Q: What does DFT (r2SCAN) give for Ru₂ZrAl (P4/mmm)?
A: The R(450 nm) is 52 %, the R(550 nm) is 46 %, the R(633 nm) is 46 % and the R(650 nm) is 45 %.